Simulation summary

fluorine-terminated m-HfO2(-111) with a F surface density of 18.3 nm⁻², reaction Hf(OH)3* + F* → Hf vacancy + HfF(OH)3(g) at a top Hf atom (originally bonded to 6 F; already out on the surface, 6.3 Å from its lattice site), in a rebuilt form of the surface, 1.31 nm² cell | HSE06-D3(BJ)//r²SCAN+rVV10 (remark: not checked against measurements; includes a rearrangement of the surface; the surface has many rebuilt forms, and lower ones may exist; the surface is metastable, as it has a lower form) | energy change on desorption of the etch product: 3.59 eV